Calculated properties

* TiSi2 (Cmcm), free-standing 4.28 nm thick (010) film, 31 atomic layers, both faces Si-terminated and cut 1.99 Å above the next Ti layer, 300 K, current along [100]: RPBE on rescaled r2SCAN geometries (remark: not checked against measurements) ballistic-limit G/W 20.5 G₀/nm, ballistic conductance per unit cross-sectional area 0.367 ×10¹⁵ S/m², area-normalized ballistic conductance relative to bulk 1.03, conductivity relative to bulk at the same constant relaxation time 0.944
* reaction Ni(acac)2* → Ni(CH3C(O)CHC(CH2)O)(acac)* + H* on Al-terminated NiAl(100), acac: acetylacetonate: optB88-vdW//rev-vdW-DF2 (remark: this method puts whole depositions too far uphill) reaction energy E_rxn, non-interacting separate adsorbates -0.58 eV
* Al2O3 on the As-terminated (001) face of In0.5Ga0.5As, O atom (bonded to 3 Al at 1.84 to 1.89 Å; 2.5 Å from the defect's centre; 3.4 Å into the amorphous Al2O3 from the interface) at an O vacancy (charge 0; 1.0 Å into the amorphous Al2O3 from the interface) in a stack: r2SCAN ΔSCF on HSE06 geometries (remark: atoms' shifts narrowly missed their lab check; one small model of the interface; the alloy is an ordered stand-in; includes a wider rearrangement of the stack) EB(O 1s, with defect) − EB(O 1s, same atom without defect) -0.22 eV
* aqueous F⁻ association ([HfF4(H2O)4] + F⁻ = [HfF5(H2O)2]⁻ + 2 H2O): DLPNO-CCSD(T)/CBS//B3LYP-D4 plus ωB97M-V/SMD solvation with no outer waters (remark: the same calculation in ωB97M-V/SMD missed its lab check; the method's mean absolute error on like measurements is 9.5 log units) log10 of the complex formation constant at 25 °C 22.3
* hydroxylated α-Al2O3(1-102) surface, 4.1 terminal OH groups and 4.1 bridging OH groups per nm², ordered monolayer of the aminosilane C12H29NSi (O-H* + R-SiMe2(NMe2) → O-SiMe2R* + HNMe2, R = octyl), packing density 2.74 molecules/nm², 2 per supercell: rev-vdW-DF2 (remark: this kind of calculation missed its lab check; such changes were mostly too negative) ΔΦ (vacuum level shift, no band bending) 0.18 eV
* the first transition state in the aqueous cleavage of the Si-H bond of SiH(SiH3)2-H (a cluster model of silicon) by HF, 2 further explicit waters, etchant at 1 mol/L, associative path; at this point: Si-F forms and 2 H transfers: ωB97M-V/SMD//B3LYP-D4 Wiberg bond order (WBO) of the silicon–hydrogen bond to the leaving group 0.91, IAO charge on the central Si atom 0.57 e, leaving H atom charge (IAO) -0.17 e, WBI of the forming Si–F bond 0.34
* amorphous In-Ga-Zn oxide (In:Ga:Zn = 4:1:1), O atom (bonded to 2 In and 1 Ga; 2.45 Å from the defect) at interstitial H (charge -1; as H on metal; nearest metals Ga at 1.6 Å, Zn at 1.8 Å, In at 2.5 Å, Zn at 2.7 Å and Ga at 3.1 Å): HSE06 on r2SCAN geometries (remark: such values missed their lab check; a learned potential made the glass; usually not the lowest form at this charge; includes a lasting rearrangement of the glass) nuclear quadrupole coupling constant C_Q of ¹⁷O 5.31 MHz
* the reaction O2* → 2 O* on Rh(211) precovered with 1.7 acac per nm², 1.78 nm² cell, acac: acetylacetonate: harmonic transition-state theory on r2SCAN+rVV10//rev-vdW-DF2 (remark: the same calculation in rev-vdW-DF2 missed its lab check on clean surfaces' barriers; an adsorbed state may be short-lived; the slab's lower magnetic state isn't used) 200 °C forward rate constant, log10(k/s⁻¹) 10.2, 300 °C forward rate constant, log10(k/s⁻¹) 10.7, 400 °C forward rate constant, log10(k/s⁻¹) 11.1
* Aurivillius-phase Ta2Bi2SrO9 (Cmc2_1), As substituting for O, lattice site of multiplicity 8 and Wyckoff letter b, bonded to 1 Ta, bond lengths averaging 1.89 Å: HSE06 (remark: an unsure finite-size correction; the host's gap is unsure; not checked against measurements) (7+/3+) level relative to the valence band maximum 2.69 eV, (7+/3+) level's depth below the conduction band minimum 1.06 eV
* adsorbate-free Ta (110) facet, C atom (in CH3; bonded to 3 H, and to 3 Ta of the surface) of the adsorbed product of the step GaMe3 → GaMe2* + Me*, surface concentration Γ = 0.81 nm⁻²: r2SCAN+rVV10 (remark: the product may have lower forms) length of the shortest carbon–hydrogen bond 1.11 Å, distance from C to its farthest bonded H neighbor 1.12 Å, shortest C–Ta bond length to the surface 2.39 Å, longest C–Ta bond length to the surface 2.45 Å, Δz above the uppermost heavy atom of the adsorbate-free surface 1.7 Å
* 4H-SiC, Ag interstitial, 4H polytype, charge 0, spin 1/2, about Cs symmetry, nucleus: Ag with 5 C at 2.00 to 2.44 Å and 5 Si at 2.15 to 2.46 Å, part of the defect, 2.15 Å from the atom with the most spin: DD-PBE0 on HSE06 geometries (remark: transition-metal guests' couplings missed their lab check; this charge is never the stable one) Fermi contact term a for ¹⁰⁷Ag 8.74 MHz, ¹⁰⁷Ag dipolar hyperfine coupling T (A∥ = a_iso + 2T) -3.63 MHz
* Ge, Sb substitutional adjacent to a C substitutional, at the measured lattice, charge +1, C3v symmetry, local vibrational mode: the 2nd highest of 2: RPBE harmonic mode frequency ω (64-site supercell, Brillouin zone sampled at one point) 473 cm-1
* amorphous InGaO_x (In/Ga = 1/1), O atom (bonded to 3 In and 1 Ga; 3.54 Å from the defect) at an O vacancy (charge +2; the missing O was bonded to 1 In and 2 Ga; nearest metals Ga at 1.8 Å, Ga at 2.3 Å, In at 2.5 Å, In at 3.1 Å and In at 3.4 Å): r2SCAN (remark: such values missed their lab check; a learned potential made the glass) nuclear quadrupole coupling constant C_Q of ¹⁷O 2.80 MHz, quadrupolar asymmetry parameter ηQ 0.82
* baddeleyite (ZrO2), As substituting for O, O site with 4 Zr ligands, mean bond length 2.21 Å, net spin moment 0 μB when the charge is +3 and 1 μB when it is +2, metastable geometry at charge +2: DD-r2SCAN (remark: it has rearranged away from the named sites; one charge is never the lowest (negative U)) ΔQ (+3/+2) 1.90 amu^½ Å, maximum ionic displacement between the +3 and +2 charge states 0.14 Å
* Ni2Si (Pnma), P_i migration, in its stable configuration P displaces Si and occupies its site, along [010], where diffusion is fastest, P2 pressure of 1 bar, dilute limit assumed, compound formation neglected: RPBE + harmonic transition-state theory on rescaled r2SCAN geometries and vibrations (remark: not checked against measurements; the lowest interstitial has a host atom off its site, which may take a high barrier to reach; in the undisturbed crystal it would dissolve less, bind to vacancies more strongly and perhaps move faster; the small cell strains the saddle, raising its energy; reaching this path from the most stable site may cost more) common logarithm of the permeability coefficient in atoms per metre per second at 100 °C -24.1, common logarithm of the permeability coefficient in atoms per metre per second at 400 °C -5.5, common logarithm of the permeability coefficient in atoms per metre per second at 800 °C 3.2
* Cl loss from adsorbed CoCl2 to give CoCl* and Cl* on the Al/Co termination of CoAl(110) after preadsorption of 5.5 C2H5/nm², surface cell area 0.91 nm²: rev-vdW-DF2 (remark: this method missed its lab check on clean surfaces' barriers; the layer rearranges into a higher form than its reference, and a lower one may exist; the saddle has no imaginary mode on a rigid slab; the search may have missed a lower arrangement of the layer) forward barrier Ea,fwd, referenced to the adsorbed reactant 0.05 eV